crystal & system & theory & bond length from Ru to the ligand's carboxyl O [Å] & shortest bond length from Ru to water [Å] & longest bond length from Ru to water [Å] \\
\hline
monocation [Ru(C$_{2}$H$_{3}$O$_{2}$)$_{2}$(H$_{2}$O)$_{4}$]⁺ in water solution & octahedral, doublet, ligand bound by 2 carboxyl O; ligand, in any protonation state: acetate & B3LYP-D4/C-PCM with no outer waters & 1.992 & 2.079 & 2.121 \\